Simulation summary

According to DFT (r2SCAN), an indium-for-aluminum substitution (site 4 of 6) in Al6GaP6Sb in #8 (1/18 substitution) has a computed gap between filled and empty levels of 0.000 eV.
According to PBEsol+DMFT, a neutral palladium monovacancy (next to 12 Pd) in NiPd7 in #225 (32 atoms per supercell) has a largest lasting moment of a d shell in the paramagnet of 0.896 μB and a largest instantaneous moment of a d shell of 1.044 μB.